Computed values

With HSE06 on r2SCAN geometries, we obtain for an In atom (bonded to 5 O at 2.07 to 2.23 Å) (the lower in coupling of 2 such) in In-Ga-Zn oxide (amorphous, 2:1:2 metal atomic ratio) (quenched sample no. 5, free of defects) (remark: such values missed their lab check, which had only other elements; a learned potential made the glass) a ¹¹⁵In nuclear quadrupole coupling constant (C_Q) of -217 MHz.

Calculations on an In atom (bonded to 6 O at 2.04 to 2.44 Å) in amorphous indium gallium oxide with an atomic In:Ga ratio of 1:5 (quenched sample no. 7, free of defects) with DFT-r2SCAN (remark: such values missed their lab check, which had only other elements; a learned potential made the glass) yield a ¹¹⁵In nuclear quadrupole coupling constant (C_Q) of -281 MHz and an asymmetry parameter η of the electric field gradient tensor of 0.85.

With LAK on r2SCAN geometries, we obtain for an In atom (bonded to 5 O; 2.78 Å from the defect) at interstitial H (charge -1; as a hydroxyl; nearest metals Zn at 2.3 Å, Zn at 2.4 Å, Zn at 2.5 Å, Zn at 2.5 Å and Zn at 2.5 Å) in amorphous In-Zn oxide (In:Zn = 1:3) (remark: such values missed their lab check, which had only other elements; a learned potential made the glass; it may ionize in a larger cell; metals trap two of the electrons, and in HSE06 such forms are almost never as stable as charge +1) a ¹¹⁵In nuclear quadrupole coupling constant (C_Q) of 349 MHz.

Calculations on an In atom (bonded to 4 O and 1 H; to 5 O without the defect; 1.86 Å from the defect) at an O vacancy holding two H (charge 0; as two H on metals; the missing O was bonded to 2 In and 1 Zn; nearest metals Zn at 1.8 Å, In at 1.9 Å, In at 2.4 Å, In at 3.1 Å and Zn at 3.6 Å) in amorphous indium zinc oxide with an atomic In:Zn ratio of 1:2 with LAK on r2SCAN geometries (remark: such values missed their lab check, which had only other elements; a learned potential made the glass) yield a ¹¹⁵In nuclear quadrupole coupling constant (C_Q) of -97 MHz.

With DFT-r2SCAN, we obtain for an In atom (bonded to 6 O at 2.10 to 2.52 Å) in In-Ga-Zn oxide (amorphous, 1:3:2 metal atomic ratio) (quenched sample no. 8, free of defects) (remark: such values missed their lab check, which had only other elements; a learned potential made the glass) a ¹¹⁵In nuclear quadrupole coupling constant (C_Q) of -300 MHz and an asymmetry parameter η of the electric field gradient tensor of 0.57.

Calculations on an In atom (bonded to 5 O; 3.94 Å from the defect) at an O vacancy with one H 2.7 Å away (charge -1; as H on metal; the missing O was bonded to 3 In; the metals nearest to the vacant site are Ga at 1.6 Å, In at 2.1 Å, In at 2.1 Å, In at 2.2 Å and In at 3.9 Å) in amorphous In-Ga-Zn oxide (In:Ga:Zn = 10:1:1) with LAK on r2SCAN geometries (remark: such values missed their lab check, which had only other elements; a learned potential made the glass; it may ionize in a larger cell; metals trap two of the electrons, and in HSE06 such forms are almost never as stable as charge +1) yield a ¹¹⁵In nuclear quadrupole coupling constant (C_Q) of -152 MHz.

Calculations on an In atom (bonded to 6 O; to 5 O without the defect; 3.97 Å from the defect) at interstitial H (charge +1; as a hydroxyl; nearest metals In at 2.5 Å, In at 2.6 Å, In at 2.8 Å, Ga at 2.8 Å and In at 3.1 Å) in amorphous indium gallium oxide with an atomic In:Ga ratio of 2:1 with HSE06 on r2SCAN geometries (remark: such values missed their lab check, which had only other elements; a learned potential made the glass) yield a ¹¹⁵In nuclear quadrupole coupling constant (C_Q) of 338 MHz.

Calculations on an In atom (bonded to 4 O and 1 H; to 5 O without the defect; 1.96 Å from the defect) at interstitial H (charge -1; as H on metal; nearest metals Ga at 1.6 Å, In at 2.0 Å, Zn at 3.0 Å, Ga at 3.1 Å and In at 3.5 Å) in In-Ga-Zn oxide (amorphous, 2:3:1 metal atomic ratio) with LAK on r2SCAN geometries (remark: such values missed their lab check, which had only other elements; a learned potential made the glass; usually not the lowest form at this charge; includes a lasting rearrangement of the glass) yield a ¹¹⁵In nuclear quadrupole coupling constant (C_Q) of 249 MHz.